First-principles data

DFT (r2SCAN) predicts that TaW3 (Cmmm) has a D(EF) of 0.37 per eV per atom.
DFT (r2SCAN) predicts that Nd2Al3Ge4 (Cmce) has an elastic modulus c11 of 105 GPa, an elastic modulus c12 of 52.1 GPa, an elastic modulus c13 of 58.1 GPa, an elastic modulus c22 of 151 GPa, an elastic modulus c23 of 54.4 GPa and an elastic modulus c33 of 125 GPa.
DFT (r2SCAN) predicts that rhombohedral Mn3RhSe6 (No. 146) has a mean atoms-in-molecules (AIM) basin volume for Mn of 11.4 Å^3, a mean atoms-in-molecules (AIM) basin volume for Rh of 15.7 Å^3 and a mean atoms-in-molecules (AIM) basin volume for Se of 25.9 Å^3.
r2SCAN+rVV10 predicts that orthorhombic La4Bi3As (No. 65) has a formation energy of -1.41 eV per atom.
DFT (r2SCAN) gives La2NiN3 (Immm) a modulus of rigidity (G) of 82.8 GPa, a tensile modulus of 211 GPa, a Poisson's coefficient ν of 0.27, a crystal density of 7.12 g/cm3, a B of 155 GPa and a universal anisotropy index A^U of 0.10.
DFT (r2SCAN) predicts that VZn2 (I4/mmm) has a principal component of the electric field gradient at the vanadium site of -0.65 ×10²¹ V/m², a ηQ(V) of 0.06, a modulus of the vanadium nuclear quadrupole coupling e²Qq/h of 0.819 MHz, a highest NQR transition frequency for V of 0.175 MHz, a principal component of the electric field gradient at the zinc site of -2.80 ×10²¹ V/m² and a ηQ(Zn) of 0.13.
r2SCAN shifted to the HSE06 gap gives LiZrPdAl (F-43m) a zero-frequency electronic refractive index of 4.36, a high-frequency dielectric constant of 19.0, an index of refraction n for 589 nm light of 4.57, a photon energy at which the direct absorption coefficient reaches 1 μm⁻¹ of 1.45 eV, a theoretical absorption onset relative to the band gap of 0.37 eV and a photon energy at which the direct absorption coefficient reaches 10 μm⁻¹ of 1.66 eV.
r2SCAN+rVV10 gives tetragonal RbK4Br5 (No. 139) a volume of 36.1 A^3/atom.
r2SCAN+U predicts that triclinic Cu2V6O15 (No. 2) has a D(EF) of 0.14 per eV per atom.
r2SCAN+rVV10 predicts that monoclinic CsKCl6 (No. 10) has a hole effective mass at 20° from [101] of 4.9 m_e, a hole effective mass at 5° from [10−1] of 7.9 m_e and a hole mass along the b-axis of 13 m_e.
DFT (r2SCAN) gives monoclinic La6Rh2N (No. 14) a magnetization M of 0.08 μB per atom.
DFT (r2SCAN) gives orthorhombic Hf5ZrCo6 (No. 71) a D(EF) of 0.41 per eV per atom.
DFT (r2SCAN) gives tetragonal LaMg6Ge2 (No. 123) a hyperbolic spectral bandwidth Δ(ħω) of 0.00 eV and a ⟨ε2^inter⟩ (800–2500 nm) of 48.
DFT (r2SCAN) gives rhombohedral Nb2V3Ru (No. 166) a ρλ product along the least favorable axis of 13.4 ×10⁻¹⁶ Ω m².
DFT (r2SCAN) gives orthorhombic HfMn6Al6 (No. 44) a Hf 5d partial density of states at the Fermi level per eV per Hf atom of 0.52, a Mn 3d partial density of states at the Fermi level per eV per Mn atom of 0.46 and an Al 3p partial density of states at the Fermi level per eV per Al atom of 0.18.
r2SCAN+U predicts that orthorhombic TiNbO4 (No. 65) has an elastic modulus c11 of 531 GPa, an elastic modulus c12 of 34.5 GPa, an elastic modulus c13 of 148 GPa, an elastic modulus c22 of 381 GPa, an elastic modulus c23 of 118 GPa and an elastic modulus c33 of 353 GPa.
DFT (r2SCAN) predicts that cubic ScPtCu4 (No. 216) has a theoretical band-gap energy of 0.00 eV.
DFT (r2SCAN) gives Sc2FeSnC (P4/mmm) a ρλ product along the least favorable axis of 31.7 ×10⁻¹⁶ Ω m².
DFT (r2SCAN) predicts that orthorhombic Sc2TaFe (No. 44) has a volume of 18.4 A^3/atom.
DFT (r2SCAN) gives Fe2CoPt6 (Fmmm) a Fermi-level density of states g(EF) in the presence of SOC of 0.47 per eV per atom and an atomization energy per atom with SOC of 5.24 eV per atom.
r2SCAN+rVV10 predicts that trigonal CdTcCl6 (No. 162) has a volume of 26.3 A^3/atom.
r2SCAN+rVV10 gives triclinic C5H8N6OS2 (No. 2) an electron effective mass me* at 3° from a of 3.3 m_e and an effective mass of electrons at an angle of 2° to [01−1] of 14 m_e.
hybrid DFT (HSE06) predicts that RaEuTe2 (R-3m) has a theoretical band-gap energy of 1.46 eV.
DFT (r2SCAN) gives tetragonal MgTiSn4 (No. 140) an occupation n_3d per Ti atom of 3.1, a centroid of the occupied Ti 3d PDOS (EF = 0) of -1.20 eV, an occupation n_5s per Sn atom of 1.6, a centroid of the occupied Sn 5s PDOS (EF = 0) of -6.88 eV, an occupation n_5p per Sn atom of 2.7 and a centroid of the occupied Sn 5p PDOS (EF = 0) of -2.70 eV.
r2SCAN+rVV10 gives monoclinic C12H12Br2CdN2 (No. 15) a theoretical band-gap energy of 2.80 eV.
DFT (r2SCAN) predicts that orthorhombic CuAl (No. 59) has a Cu 3d partial density of states at the Fermi level per eV per Cu atom of 0.062 and an Al 3p partial density of states at the Fermi level per eV per Al atom of 0.17.
DFT (r2SCAN) predicts that orthorhombic Yb2O2(CO3) (No. 63) has a ΔE to next VB (same spin) of 0.17 eV.
r2SCAN+U predicts that triclinic BaVO3 (No. 1) has an elastic modulus c24 of -2.8 GPa, an elastic modulus c25 of -1.6 GPa, an elastic modulus c26 of 1.4 GPa, an elastic modulus c34 of -0.6 GPa, an elastic modulus c35 of -2.3 GPa and an elastic modulus c36 of 2.2 GPa.
DFT (r2SCAN) predicts that tetragonal CaPd4Si3 (No. 123) has a formation energy of -0.74 eV per atom.
DFT (r2SCAN) predicts that tetragonal Pd12In3Bi (No. 123) has a real part of the dielectric constant at a wavelength of 633 nm of -7.8 and an Im(ε) at 633 nm of 27.
r2SCAN+rVV10 gives orthorhombic Cs2RbGaBi2 (No. 72) a volume of 44.4 A^3/atom.
DFT (r2SCAN) predicts that MnPa2SeS4 (C2/m) has a mean atoms-in-molecules (AIM) basin volume for Mn of 11.7 Å^3, a mean atoms-in-molecules (AIM) basin volume for Pa of 19.1 Å^3, a mean atoms-in-molecules (AIM) basin volume for Se of 25.4 Å^3 and a mean atoms-in-molecules (AIM) basin volume for S of 23.4 Å^3.